Task: estimate the PET-OMat-S (machine-learned potential) result for the (110) surface of YZrCo2 (space group P4/mmm) (9.0 Å film).
Answer: surface energy per unit area 1.23 J m⁻²